First-principles data

crystal  symmetry  case  method  remark  result
MgNbVO$_{2}$F$_{8}$  Cm  uniaxial strain ∥ [100]: +3.6%, transverse dimensions constant  rVV10  -  lowest optical phonon frequency at Γ (imaginary shown as negative) 47.08 cm-1
Al$_{4}$N$_{3}$P  P3m1  under 3 GPa pressure  DFT-PBEsol  -  mean atomic volume 12.2 Å^3/atom
YInS3  Cmc21  -  r²SCAN+D3(BJ)  without LO-TO splitting  ω$_{max}$(Γ) 363 cm-1
Ir4PdAuZn6  I4/mmm  +2% uniaxial strain along [001], other dimensions held  DFT-PBEsol  -  lowest optical phonon frequency at Γ (imaginary shown as negative) 59.40 cm-1
ZnNS$_{3}$  C2/m  -  r²SCAN+rVV10+SOC  -  formation energy per atom 0.05 eV/atom
TaW  P2$_{1}$/m  -  DFT-PBEsol  -  mean atomic volume 16.5 Å^3/atom
HfRu$_{2}$Cd  P4/mmm  -  PET-OMat-S (machine-learned potential)  -  lowest optical phonon frequency at Γ (imaginary shown as negative) 77.90 cm-1
CaYB4  P6/mmm  on the lattice of CaScB4  DFT-r2SCAN  -  intrinsic resistivity at 300 K 25.9 μΩ-cm
In$_{2}$AlNP$_{2}$  I$\bar{4}$m2  in the unit cell of In$_{2}$AlNAs$_{2}$  HISS  -  calculated bandgap 1.03 eV
Ga6BAs7  R3m  -  DFT-PBEsol  -  formation energy per atom -0.18 eV/atom
La2AsS  P4/mmm  -  HISS  -  density of states within about 0.2 eV of the Fermi energy 0.285 states/eV per atom; Fermi velocity averaged over the Fermi surface 8.583 10⁵ m/s; Hill shear modulus 48.79 GPa; isotropic Young's modulus in the Voigt–Reuss–Hill (VRH) scheme 121.8 GPa; C$_{11}$ 140.5 GPa; C$_{12}$ 73.35 GPa
KTl$_{2}$TaO$_{4}$  Cm  under biaxial strain of -1% in the (001) plane  DFT-PBEsol  -  lowest optical phonon frequency at Γ (imaginary shown as negative) 22.90 cm-1; mean high-frequency relative permittivity 4.244; n$_{avg}$ (long-wavelength limit, mean over directions) 2.060
CuAl7  Pmmm  -  DFT-r2SCAN  doubtful  density of states within about 0.2 eV of the Fermi energy 0.349 states/eV per atom
Au4CuGaAs  P4/mmm  -  DFT-r2SCAN  -  density of states within about 0.2 eV of the Fermi energy 0.332 states/eV per atom
Cd4BeTe5  R3m  +2% uniaxial strain along [0001]  DFT-r2SCAN  -  mean atomic volume 33.0 Å^3/atom
cubic ReO$_{3}$  Pm$\bar{3}$m  under 3 GPa pressure  WC  -  density of states within about 0.2 eV of the Fermi energy 0.209 states/eV per atom; Fermi velocity averaged over the Fermi surface 9.069 10⁵ m/s
Ag$_{2}$AlBTe$_{3}$Se  P1  -  DFT-r2SCAN  -  polycrystalline longitudinal elastic wave velocity v$_{l}$ 3.790 km/s; shear sound speed (polycrystalline) 1.877 km/s; Θ$_{D}$ (elastic) 211.7 K
bcc Ta  -  [111] axis strained uniaxially by -1.2%  r²SCAN+SOC  -  ρλ figure of merit for basal-plane transport 4.338 10⁻¹⁶ Ω m²; (ρλ)_c 4.355 10⁻¹⁶ Ω m²; strain energy E$_{s}$ 1.680 meV atom⁻¹; σ$_{uniaxial}$ (tensile > 0) -2.310 GPa
AgCd2InSe2S2  Fmm2  -  DFT-r2SCAN  -  mean atomic volume 26.7 Å^3/atom
KLiSnS2  C2/m  -  DFT-r2SCAN  -  calculated bandgap 2.00 eV
RhSn  P6$_{3}$/mmc  -  DFT-r2SCAN  -  density of states within about 0.2 eV of the Fermi energy 0.356 states/eV per atom; Fermi velocity averaged over the Fermi surface 8.081 10⁵ m/s
ordered AlAs$_{0.75}$Sb$_{0.25}$  Pmm2  under 6 GPa pressure  DFT-r2SCAN  -  largest Sb–ligand distance in the first coordination shell 2.578 angstrom; ΔV/V -7.077 %
AgAuICl  Cm  -  SevenNet-0 (machine-learned potential)  -  mean atomic volume 36.7 Å^3/atom
Lu$_{4}$C$_{3}$  I$\bar{4}$3d  -  HISS  -  calculated direct band gap 1.549 eV; harmonic mean of the directional hole effective masses 0.220 m0